{"compound": "NaScPb2O6", "space_group": "R3, No. 146", "system": "+0.5% equibiaxial strain in (10-10)", "method": "HSE06 hybrid DFT", "theoretical energy band gap [eV]": 1.97}
{"compound": "WTaAl2", "space_group": "Cmmm, No. 65", "method": "rev-vdW-DF2", "mean density of states in a window of roughly ±0.2 eV centred on E_F [states/eV per atom]": 0.600, "mean Fermi speed [10⁵ m/s]": 5.474}
{"compound": "TiNi4Cu", "space_group": "F-43m, No. 216", "system": "in the ScNi4Cu lattice", "method": "LDA (VWN)", "remark": "doubtful", "mean density of states in a window of roughly ±0.2 eV centred on E_F [states/eV per atom]": 0.682}
{"compound": "MgScIrNi", "space_group": "F-43m, No. 216", "method": "HISS", "theoretical energy band gap [eV]": 0.00}
{"compound": "α′-Ag3In", "space_group": "Pm-3m", "system": "+1% uniaxial strain along [111]", "method": "r2SCAN meta-GGA", "remark": "doubtful: the k-mesh, or the interpolation on it, may be too coarse", "lowest zone-centre optic mode frequency (negative when imaginary) [cm⁻¹]": 88.34}
{"compound": "SiP", "space_group": "R3m, No. 160", "method": "DFT-LDA", "remark": "doubtful: it includes the strain energy of another functional's geometry", "E_f [eV/atom]": -0.13, "measured": "SiP (Cmc21): formation enthalpy -62 kJ/mol, or -0.321 eV/atom (298 K, relative to white phosphorus)"}
{"compound": "AcCuOTe", "space_group": "P4/nmm, No. 129", "method": "DD-RSH-CAM", "theoretical minimum direct energy gap [eV]": 2.672}
{"compound": "MoPd3", "space_group": "R-3m, No. 166", "system": "applied [1-100]–[11-20] shear of +4.5%", "method": "r2SCAN meta-GGA", "⟨d_NN⟩ [Å]": 2.711, "shortest Pd–X distance (X in the first shell) [Å]": 2.711, "distance from Pd to its farthest first-shell neighbor [Å]": 2.841}